DFT results

1. MoTa2S5Se in Cm: r2SCAN+D3(BJ) mean layer spacing 6.128 Å
2. PdIn4 in P4/nbm, (101) surface, 8.5 Å film: DFT-LDA density of states within about 0.2 eV of the Fermi energy 0.488 states/eV per atom
3. Ni2CaP4 in Fddd, (100) facet, 3.8 Å film: r2SCAN+rVV10 calculated bandgap energy 0.00 eV
4. Mg4BaGeSi2 in P4/mmm, neutral magnesium-on-silicon antisite (Mg_Si), 32-atom cell: DFT (PBEsol) density of states within about 0.4 eV of the Fermi energy 0.222 states/eV per atom